Computed values

| Crystal | Case | Method | Combined contribution of all boron atoms to the net spin magnetisation [electrons] | Combined contribution of all magnesium atoms to the net spin magnetisation [electrons] | Combined contribution of all nitrogen atoms to the net spin magnetisation [electrons] | Combined contribution of all oxygen atoms to the net spin magnetisation [electrons] |
|---|---|---|---|---|---|---|
| hexagonal boron nitride | B-site Mg next to N-site O, lattice parameters fixed at measured values, defect charge -1, total spin 1/2, approximate point group Cs | DD-PBE0 on HSE06 geometries | 0.61 | 0.17 | 0.18 | 0.04 |